Calculated properties

When a neutral Cl-on-Br antisite in a sheet of ZrBrCl (supercell size: 36 atoms) is calculated with HISS (remark: doubtful), the valence band maximum below the vacuum level is 4.47 eV. We ran r2SCAN on Zr substituting for Ti in Ti2NbVO8 (Immm) (1 in 8) and found that its total magnetic moment per cell is 8 Bohr magnetons and its largest local spin magnetic moment μ_spin is 1.549 Bohr magnetons. We ran MACE-MPA-0 (machine-learned potential) on monoclinic Ni5Co5Cu (Cm, No. 8) and found that its isotropic shear modulus μ (Hill approximation) is 103.8 GPa, its Young's modulus E in the Hill approximation is 266.7 GPa, its highest Γ-point phonon frequency of the simulation cell is 251.2 cm^-1, its enthalpy of mixing ΔH_mix from the C2/m end members Ni5Cu6 and Ni5Co6 is 23.07 meV/atom, its Poisson's ratio (Voigt–Reuss–Hill average) is 0.285 and its polycrystalline longitudinal sound velocity is 6.226 km/s. When a (110) slab of tetragonal ordered Mg0.5Hg0.5Se (I-42d, No. 122) (6.4 Å thick film) is calculated with HSE06, the surface energy γ is 0.34 J/m². We ran r2SCAN on Ga substituting for Si in La3CuSiS7 (P63) (1 in 4) and found that its cell length a is 10.33 angstrom, its c is 5.888 angstrom, its average distance from the dopant site to its 4 nearest neighbors is 2.267 angstrom and its volume change per atom is 0.144 %. When a (110) slab of tetragonal Ta2WMn (P4/mmm, No. 123) (11.0 Å thick film) is calculated with PBEsol, the average distance from each atom to its closest neighbor is 2.626 angstrom, the film thickness t from the outermost nuclear positions is 8.843 angstrom and the minimum nearest-neighbour distance is 2.498 angstrom. When a (100) slab of tetragonal ordered Hf0.8Zr0.2C (I4/m, No. 87) (14.6 Å thick film) is calculated with MACE-MPA-0 (machine-learned potential), the surface energy γ is 2.62 J/m². When tetragonal TmPd2Si2 (I4/mmm, No. 139) is calculated with r2SCAN (remark: doubtful: it includes the strain energy of another functional's geometry), the E_f is -0.87 eV atom⁻¹. When orthorhombic Ni8ZnSi2 (Immm, No. 71) is calculated with PBEsol, the lowest ω_opt(Γ) (< 0 if imaginary) is 124.7 cm^-1. When an I-for-Br substitution (next to 3 Mn) in a sheet of PbMn2Br6 (1/18 substitution) is calculated with LDA, the valence band maximum below the vacuum level is 6.49 eV. When an Al-for-B substitution in tetragonal diiron boride (1/8 substitution) is calculated with optB86b-vdW (remark: doubtful), the total magnetic moment per cell is 30.13 Bohr magnetons. When a (11-20) slab of rhombohedral ordered Mg0.5Hg0.5I (R-3m, No. 166) (6.1 Å thick film) is calculated with sX-LDA, the valence band maximum below the vacuum level is 5.99 eV. We ran LDA on a (010) slab of monoclinic NiAgSe3 (C2/m, No. 12) (11.6 Å thick film) and found that its workfunction is 5.23 eV. We ran HSE06 on a (100) slab of tetragonal ordered Mg0.5Hg0.25Zn0.25Se (I-42m, No. 121) (8.9 Å thick film) and found that its calculated energy gap is 1.84 eV. When the (11-20) surface of TiSiC2 (R3m) (7.9 Å film) is calculated with r2SCAN (remark: doubtful: the cells may differ in a second way, such as a distortion that only some of them made, so their differences needn't come from the stated change), the electron affinity is 3.91 eV. When triclinic RbGaBr6 (P1, No. 1) is calculated with LDA, the calculated largest energy gap near the Fermi level is 2.093 eV and the calculated HOMO-LUMO energy gap ΔE_HL is 2.093 eV. We ran PET-MAD-S 1.6 (machine-learned potential) on a (11-20) slab of hexagonal Nb2CN (P-6m2, No. 187) (4.5 Å thick film) and found that its surface energy γ is 3.10 J/m². We ran HSE06 on a C-for-S substitution (4-fold site) in hexagonal Nb3S4 (P63/m, No. 176) (6.25% C doping) and found that its density of states within about 0.4 eV of the Fermi energy is 0.185 states/eV per atom. When a (100) slab of tetragonal LaFeSi3 (I4mm, No. 107) (4.1 Å thick film) is calculated with PBEsol+SOC, the workfunction is 3.91 eV. When Pt6Al7InSi (P1) is calculated with HSE06, the E_f is -1.02 eV atom⁻¹. When PdAuAgCu (P4mm) is calculated with PET-MAD-S 1.6 (machine-learned potential), the elastic modulus C44 is 53.18 GPa, the Poisson's ratio (Voigt–Reuss–Hill average) is 0.375, the polycrystalline longitudinal sound velocity is 3.620 km/s, the transverse sound velocity v_t of the polycrystalline aggregate is 1.620 km/s and the θ_D from the mean sound velocity is 218.7 K. We ran HSE06 on an Ir-for-Cu substitution in 2H-YCuO2 (12.5% Ir doping) (remark: doubtful: differences from other cells or methods may come from unequal k-meshes, smearings or other settings) and found that its largest local spin magnetic moment μ_spin is 1.173 Bohr magnetons. When a neutral Ag-on-Zn antisite in LaAg8Zn4 (C2/m) (26-atom cell, from the pure elements) is calculated with PBEsol, the ΔE_f is 0.30 eV. We ran rev-vdW-DF2 on a neutral Ti-on-Cu antisite (next to 4 Co, 4 Cu and 6 Ti) in Ti4CoCu3 (I4mm) (32-atom cell, from the pure elements) (remark: doubtful: it includes the strain energy of another functional's geometry) and found that its ΔE_f is 0.81 eV.